the gas-phase reaction Al(N(CH3)2)2(acac) → Al(N(CH3)2)2 + acac, acac: acetylacetonate by a collision-limit estimate on CCSD(T)//PBE0-D3(BJ) with Lindemann falloff (remark: not checked against measurements) -> upper bound on the rate constant as log10(k/s⁻¹), 300 °C, 100 Pa N2 -29.6
interstitial H in amorphous In-Ga-Zn oxide (In:Ga:Zn = 1:3:2), 168-atom sample no. 1, Fermi level at the conduction band minimum, against ½H2 by DD-PBE0 (remark: a learned potential made the glass; not checked against measurements; includes a lasting rearrangement of the glass) -> lowest formation energy over all sites for a hydroxyl next to two trapped electrons at charge -1 -0.50 eV
amorphous Ga2O3, O atom (bonded to 3 Ga; 3.55 Å from the defect) at interstitial H (charge +1; as a hydroxyl; nearest metals Ga at 2.4 Å, Ga at 2.5 Å, Ga at 2.5 Å, Ga at 2.7 Å and Ga at 2.8 Å) by LAK on r2SCAN geometries (remark: such values missed their lab check; a learned potential made the glass) -> nuclear quadrupole coupling constant C_Q of ¹⁷O 6.59 MHz
gas-phase reaction PtCl2(tmeda) → PtCl(tmeda) + Cl, tmeda: tetramethylethylenediamine by CCSD(T)//PBE0-D3(BJ) (remark: not checked against measurements) -> bond strength as the dissociation enthalpy at T = 298 K 391.0 kJ mol⁻¹